## ordered Hf0.5Zr0.5O2 (space group Pc, No. 7), pair made of nitrogen at the oxygen position and strontium at the hafnium position, polar orthorhombic phase, Hf and Zr in alternate (001) planes, charge +2, spin 1/2, on the O site with 2 Hf and 1 Zr at a mean 2.11 Å, about C1 symmetry, nucleus: Sr with 7 O at 2.26 to 2.79 Å and 1 N at 2.53 Å, part of the defect, 2.53 Å from the atom with the most spin
HSE06 results
remark: the isotropic part lacks core polarization
principal ⁸⁷Sr hyperfine value (smallest in size): 0.65 MHz
principal ⁸⁷Sr hyperfine value (middle in size): 2.30 MHz
principal ⁸⁷Sr hyperfine value (largest in size): 2.45 MHz